1. GaN(10-10) with NH2 and H coadsorbed on all surface Ga and N sites, respectively (one per site), reaction N-H* + SiH3(NiPr2) → N-SiH3* + HNiPr2 (first ligand exchange), simulation box cross-sectional area: 0.99 nm2: rev-vdW-DF2//r2SCAN+rVV10 (remark: r2SCAN+rVV10 missed its lab check on barriers; a higher saddle may lie on the way) activation barrier (from the adsorbed state) 0.98 eV, transition-state energy (relative to the separated reactants) 0.45 eV, reverse barrier (from the adsorbed products) 0.80 eV, overall barrier (largest rise from any state to a later one, desorption included) 0.98 eV
2. α-cristobalite SiO2(101) with 4.9 single silanols per nm², etch step (*O)3SiCl + H2O(g) → (*O)2SiCl(OH) + *OH (H2O breaking the Si-O back bond), 1.63 nm² cell: HSE06-D3(BJ)//r2SCAN+rVV10 with a CCSD(T) cluster correction (remark: r2SCAN+rVV10 missed its lab check on barriers; a higher saddle may lie on the way) activation barrier (from the adsorbed state) 2.06 eV
3. clean GaP(110) surface, etch step (*F)(*PH)GaF2 → the surface without it + GaF3(g) (GaF3 leaving; once the site has reacted with 3 HF), periodic surface cell, 1.25 nm² in area: ωB97M-V//r2SCAN+rVV10 (remark: not checked against measurements; it's only for a move to another site; the saddle may be that of another motion) activation barrier 0.68 eV, reverse barrier (from the adsorbed products) 0.63 eV, overall barrier (largest rise from any state to a later one, desorption included) 2.10 eV
4. Cl-covered Ir(111) (1.0 Cl atoms per nm² on the terrace), etch step *IrCl2 + *Cl → IrCl3(g) (the Ir is an adatom, and takes Cl from the terrace), periodic surface cell, 1.02 nm² in area: RPBE//r2SCAN+rVV10 (remark: not checked against measurements; a lower path may exist; a structure isn't fully relaxed; other bonds change too) activation barrier 0.53 eV, reverse barrier (from the adsorbed products) 0.10 eV
5. hydroxylated rutile SnO2(110), with 4.7 terminal OH and 4.7 bridging OH per nm², reaction O-H* + SiH3(NiPr2) → O-SiH3* + HNiPr2 (first ligand exchange), 1.29 nm² cell: RPBE//r2SCAN+rVV10 (remark: r2SCAN+rVV10 missed its lab check on barriers; a higher saddle may lie on the way; a lower path may exist; other bonds change too; sensitive to the slab's thickness) activation barrier (largest rise from a minimum to a saddle) 0.31 eV, transition-state energy (relative to the separated reactants) 0.75 eV, overall barrier (largest rise from any state to a later one, desorption included) 0.77 eV
6. β-ZrF4(-111), ligand transfer F* + SOCl2 → Cl* + SOFCl, which hands Cl to a top Zr atom (originally bonded to 6 F), 1.80 nm² cell: ωB97M-V//r2SCAN+rVV10 (remark: r2SCAN+rVV10 missed its lab check on barriers; the barrier may be largely the molecule's release from another site) activation barrier (from the adsorbed state) 1.55 eV, transition-state energy (relative to the separated reactants) 0.73 eV, reverse barrier (from the adsorbed products) 0.04 eV
7. (2×1)-reconstructed Si(100) surface with each dimer atom capped by a single F, etch step (*Si)2SiF2 + Br2(g) → (*Si)SiBrF2 + *SiBr (Br2 breaking the Si-Si back bond; once the site has reacted with 1 F2), simulation box with 1.18 nm² in-plane area: HSE06-D3(BJ)//r2SCAN+rVV10 with a ωB97M-V cluster correction (remark: r2SCAN+rVV10 missed its lab check on barriers; a lower path may exist) activation barrier (from the adsorbed state) 1.30 eV, transition-state energy (relative to the separated reactants) 1.04 eV, reverse barrier 2.62 eV, overall barrier (largest rise from any state to a later one) 1.30 eV
8. hydroxylated α-Al2O3(0001) surface (15.3 bridging OH nm⁻²), reaction O-H* + SiH2Cl2 → O-SiH2Cl* + HCl (first ligand exchange), slab model with a 1.37 nm² lateral cell: RPBE//r2SCAN+rVV10 (remark: r2SCAN+rVV10 missed its lab check on barriers) activation barrier (largest rise from a minimum to a saddle) 0.87 eV
9. Al(111) surface, no adsorbates or surface termination groups, reaction WF5* → WF4* + F* (further dissociation; following WF6 → WF5* + F*; the grafted W is bonded to four Al of the surface), slab model with a 1.10 nm² lateral cell: r2SCAN+rVV10 (remark: not checked against measurements; the starting surface has a lower form) activation barrier (from the start of the path) 0.08 eV, reverse barrier 0.08 eV
10. β-Si3N4(0001) (NH2: 6.0/nm², NH: 6.0/nm²), reaction N-SiH2(NEt2)* + N2H4 → N-SiH2(NHNH2)* + HNEt2 (co-reactant's ligand exchange; following N-H* + SiH2(NEt2)2 → N-SiH2(NEt2)* + HNEt2; the grafted Si is bonded to one NH of the surface), simulation box cross-sectional area: 1.50 nm2: HSE06-D3(BJ)//r2SCAN+rVV10 with a ωB97M-V cluster correction (remark: r2SCAN+rVV10 missed its lab check on barriers) activation barrier (from the adsorbed state) 1.59 eV, transition-state energy (relative to the separated reactants) 1.17 eV, reverse barrier (from the adsorbed products) 1.48 eV, overall barrier (largest rise from any state to a later one, desorption included) 1.59 eV
11. clean (10-10) surface of AlN, reaction PH3(g) → PH2* + H* (dissociative adsorption; PH2 goes to the Al atom and H to the N atom) at two top atoms that face each other across a trough (bare Al and bare N), simulation box cross-sectional area: 1.23 nm2: r2SCAN+rVV10 (remark: this method missed its lab check on barriers) activation barrier (from the adsorbed state) 0.32 eV, transition-state energy (relative to the separated reactants) -0.84 eV, reverse barrier 1.01 eV
12. hydroxyl-covered β-Ga2O3(010) surface bearing 5.8 terminal and 5.8 bridging OH groups nm⁻², reaction OH* + H2O2 → OOH* + H2O (surface group's replacement), slab model with a 1.37 nm² lateral cell: rev-vdW-DF2//r2SCAN+rVV10 (remark: not checked against measurements) activation barrier (from the adsorbed state) 0.39 eV, transition-state energy (relative to the separated reactants) -0.53 eV, reverse barrier (from the adsorbed products) 0.25 eV
13. (100)-oriented germanium (2×1 surface, 1 OH + 1 H on each dimer, all OH on one side of the dimer row), etch step (*Ge)2(*GeH)Ge(OH) + HF(g) → (*Ge)2(*GeH)GeF + H2O(g) (HF replacing OH), at the Ge that loses its 1.80 Å bond, starting from O at 1.80 Å and Ge at 2.44, 2.45, 2.52 Å, 1.28 nm² surface cell: HSE06-D3(BJ)//r2SCAN+rVV10 with a CCSD(T) cluster correction (remark: r2SCAN+rVV10 missed its lab check on barriers) activation barrier (from the adsorbed state) 0.76 eV, transition-state energy (relative to the separated reactants) 0.09 eV, reverse barrier (from the adsorbed products) 0.79 eV, overall barrier (largest rise from any state to a later one, desorption included) 0.76 eV
14. hydroxylated wurtzite ZnO(0001) with 5.6 bridging OH/nm², reaction O-H* + AlMe2(OiPr) → O-AlMe(OiPr)* + CH4 (first ligand exchange), slab model with a 1.08 nm² lateral cell: rev-vdW-DF2//r2SCAN+rVV10 (remark: r2SCAN+rVV10 missed its lab check on barriers; the polar slab has an unscreened field) activation barrier (from an intermediate) 1.01 eV, transition-state energy (relative to the separated reactants) -1.82 eV, reverse barrier (from an intermediate) 1.60 eV
15. bare InN(10-10) surface, reaction AlCl3(g) → AlCl2* + Cl* (dissociative adsorption; AlCl2 goes to the N atom and Cl to the In atom) at two top atoms that face each other across a trough (bare In and bare N), slab model with a 1.61 nm² lateral cell: RPBE//r2SCAN+rVV10 (remark: r2SCAN+rVV10 missed its lab check on barriers) activation barrier (from the adsorbed state) 0.45 eV, transition-state energy (relative to the separated reactants) -1.94 eV, reverse barrier 0.61 eV
16. amorphous form of HfF4, ligand transfer F* + AlH(CH3)2 → H* + AlF(CH3)2, which hands H to a top Hf atom (originally bonded to 6 F), periodic surface cell, 1.39 nm² in area: ωB97M-V//r2SCAN+rVV10 (remark: r2SCAN+rVV10 missed its lab check on barriers; a lower path may exist; one site of one small amorphous model; the barrier may be largely the molecule's release from another site) activation barrier (from the adsorbed state) 1.05 eV, transition-state energy (relative to the separated reactants) -0.75 eV, reverse barrier (from the adsorbed products) 0.77 eV, overall barrier (largest rise from any state to a later one, desorption included) 2.13 eV